Calculated properties

According to r²SCAN, a neutral B-site vacancy (V(B)) in B6Cr2Pr (space group No. 71) (Wyck. 4h, x/a = 0, y/b = 0.14, z/c = 0.5, B-rich chemical potentials) has an unrelaxed formation energy E_f of 2.30 eV and a ΔM_tot (excluding 4f moments) of 0.1 μB. At the r²SCAN level, a neutral Ru vacancy in MgRu2O6 (space group P42/mnm) (Ru-rich) shows an unrelaxed formation energy E_f of 10.34 eV. At the r2SCAN+rVV10 level, a neutral H-site vacancy (V(H)) in C2H6ClCuN7 (space group No. 14) (4e (0.4, 0.7, 0.93), H-rich environment) shows an unrelaxed formation energy E_f of 2.45 eV and a Δμ_tot of 1 μB. According to r2SCAN+rVV10, a neutral O vacancy in YbOCl (space group R-3m) (O-rich) has an unrelaxed formation energy E_f of 4.80 eV and a Δμ_tot of -2 μB. At the r²SCAN level, a neutral Ir-site vacancy (V(Ir)) in IrO4Ta (space group No. 109) (Ir-rich growth conditions) shows an unrelaxed formation energy E_f of 2.79 eV. At the r²SCAN level, a neutral Mg vacancy in BaMgGe (space group P4/nmm) (Mg-rich) shows an unrelaxed formation energy E_f of 2.23 eV. According to r²SCAN, a neutral O-site vacancy (V(O)) in Nb4O6Sr (space group No. 123) (Wyck. 2h, x/a = 0.5, y/b = 0.5, z/c = 0.12, O-rich chemical potentials) has an unrelaxed formation energy E_f of 6.36 eV and a Δμ_tot of 0.0 μB. At the r²SCAN level, a neutral Pt-site vacancy (V(Pt)) in orthorhombic platinum monogermanide (Pt-rich growth conditions) shows an unrelaxed formation energy E_f of 1.61 eV and a Δμ_tot of 0.0 μB. According to r²SCAN, a neutral Bi-site vacancy (V(Bi)) in BiC2PZr4 (space group No. 187) (Bi-rich growth conditions) has an unrelaxed formation energy E_f of 1.17 eV. At the r²SCAN level, a neutral Ge-site vacancy (V(Ge)) in Fe13Ge3 (space group No. 221) (Ge-rich growth conditions) (remark: ends as Fe on Ge's site beside a vacancy of Fe) shows an unrelaxed formation energy E_f of 2.57 eV and a Δμ_tot of 1.1 μB. According to r²SCAN, a neutral Mg-site vacancy (V(Mg)) in chopinite tribasic magnesium phosphate (space group No. 14) (2a site (0, 0, 0), Mg-rich conditions) has an unrelaxed formation energy E_f of 10.10 eV and a Δμ_tot of 2 μB. At the r²SCAN level, a neutral Si-site vacancy (V(Si)) in NiPtSi2 (space group No. 11) (2e (0.16, 0.25, 0.92), Si-rich environment) shows an unrelaxed formation energy E_f of 1.37 eV and a Δμ_tot of 0.0 μB. According to r2SCAN+rVV10, a neutral Mo vacancy in V2MoO8 (space group Cmm2) (Mo-rich) (remark: Another defect let the crystal relax to a form that is 2 meV per atom lower, so the crystal is unstable at 0 K) has an unrelaxed formation energy E_f of 17.33 eV and a Δμ_tot of 0.0 μB. At the r²SCAN level, a neutral F-site vacancy (V(F)) in FPSrZn (space group No. 129) (F-rich growth conditions) shows an unrelaxed formation energy E_f of 6.92 eV. According to r²SCAN, a neutral Cr vacancy in Cr3GaN (space group P-4m2) (site 1a at 0 0 0, Cr-rich) has an unrelaxed formation energy E_f of 1.01 eV and a Δμ_tot of 3.8 μB. According to r²SCAN, a neutral Rh-site vacancy (v(Rh)) in Rh2SnV (space group No. 139) (Rh-rich growth conditions) has an unrelaxed formation energy E_f of 2.08 eV and a Δμ_tot of 0.0 μB. According to r²SCAN, a neutral Ca-site vacancy (V(Ca)) in CaGaN (space group No. 129) (Ca-rich growth conditions) has an unrelaxed formation energy E_f of 6.35 eV. According to r²SCAN, a neutral Ni-site vacancy (V(Ni)) in eta-Al2NiOTi3 (Ni-rich growth conditions) has an unrelaxed formation energy E_f of 3.13 eV and a Δμ_tot of 0.0 μB. According to r²SCAN, a neutral S-site vacancy (V(S)) in cooperite (platinous sulfide) (S-rich growth conditions) has an unrelaxed formation energy E_f of 4.10 eV and a Δμ_tot of 0.0 μB. At the r²SCAN level, a neutral La-site vacancy (V(La)) in AgLa3S7Sn (space group No. 173) (La-rich growth conditions) shows an unrelaxed formation energy E_f of 10.61 eV. According to r²SCAN, a neutral W-site vacancy (V(W)) in ordered W0.25Mo0.75 (space group No. 225) (W-rich growth conditions) has an unrelaxed formation energy E_f of 3.28 eV and a Δμ_tot of 0.0 μB. At the r²SCAN level, a neutral O-site vacancy (V(O)) in FNa5O16Si4Tb4 (space group No. 82) (8g (0.2, 0.76, 0.07), oxygen-rich growth) shows an unrelaxed formation energy E_f of 6.44 eV and a ΔM_tot (excluding 4f moments) of 0.0 μB. At the r²SCAN level, a neutral Al-site vacancy (V(Al)) in Al2Fe3Si4 (space group No. 63) (Al-rich growth conditions) shows an unrelaxed formation energy E_f of 2.38 eV and a Δμ_tot of 0.0 μB. At the r²SCAN level, a neutral W-site vacancy (V(W)) in B4WY (space group No. 55) (W-rich growth conditions) shows an unrelaxed formation energy E_f of 3.88 eV and a Δμ_tot of 0.0 μB.